DFT results

Within AM05, a neutral Co vacancy in Ti3CoPd2 (P4/mmm) (24-atom cell) (remark: doubtful) is found to have a net spin moment of the cell of 0.032 μB. Within WC, a Cd atom occupying a Ga lattice site (next to 4 Ir) in Ir2RhGa6 (P-3m1) (1 in every 24 substituted) is found to have a density of states within about 0.4 eV of the Fermi level of 0.416 states/eV per atom. Within DD-RSH-CAM, a N atom occupying an O lattice site in MgHOF (Pnma) (1 in every 8 substituted) is found to have a calculated widest gap near the Fermi level of 6.566 eV, a calculated gap between filled and empty levels of 6.566 eV, a net spin moment of the cell of 1 μB and a largest spin moment on one atom of 0.612 μB. A neutral Au-site vacancy in Pd2AuIn (P4/mmm) (simulation box of 32 atoms) was studied in r2SCAN+SOC, where its density of states within about 0.4 eV of the Fermi level equals 0.246 states/eV per atom. Within SG4, a Zn atom occupying an Al lattice site in MgY2Al (P4/mmm) (1 in every 8 substituted) (remark: doubtful: it includes the strain energy of another functional's geometry) is found to have a substitution energy of 0.41 eV. Cr substituting for V in D022 VAl3 (I4/mmm) (11.1% Cr) was studied in GGA-PBEsol, where its density of states within about 0.4 eV of the Fermi level equals 0.316 states/eV per atom, its spin polarisation near the Fermi level equals 10.57 %, its net spin moment of the cell equals 0.536 μB and its largest spin moment on one atom equals 0.715 μB. Within r²SCAN, a neutral Y-site vacancy in YAlGe (I4/mmm) (simulation box of 30 atoms) is found to have a mean outward shift of the defect site's first shell of neighbours of -0.087 Å and a largest shift of a host atom of 0.108 Å. Within GGA-PBEsol, an O atom occupying a N lattice site in CaCo2Si2N (I4/mmm) (1 in every 5 substituted) is found to have a substitution energy of -2.14 eV. A Cl atom occupying a Se lattice site in 2H-niobium diselenide (P63/mmc) (1 in every 16 substituted) was studied in LDA (remark: doubtful: it includes the strain energy of another functional's geometry), where its substitution energy equals -1.23 eV. P substituting for O in LiFeC2O6 (R-3) (1 in 24) was studied in GGA-PBEsol (remark: not the ground state), where its net spin moment of the cell equals 17 μB and its largest spin moment on one atom equals 3.805 μB. Within HSEsol, Sc2MnRh3 (Cmmm) is found to have a density of states within about 0.2 eV of the Fermi level of 0.257 states/eV per atom, a spin polarisation near the Fermi level of -6.20 % and a largest spin moment on one atom of 4.319 μB. the MoNiCu(11-20) surface (P-6m2) (4.1-Å-thick slab) was studied in HISS, where its density of states within about 0.2 eV of the Fermi level equals 0.692 states/eV per atom. Within HSE, Pb3SnSe4 (C2/m) is found to have a calculated smallest direct gap of 0.472 eV. Within HISS+SOC, the (110) surface of Nb3Rh (Fm-3m) (6.8 Å film) (remark: doubtful: it includes the strain energy of another functional's geometry) is found to have a surface energy of 2.72 J/m². Within HISS, Ta9As2Te16 (P1) (dopants far apart) is found to have a density of states within about 0.4 eV of the Fermi level of 0.300 states/eV per atom. HfZrSeTe3 (P1) was studied in HSE06+D3(BJ), where its calculated band gap equals 0.00 eV.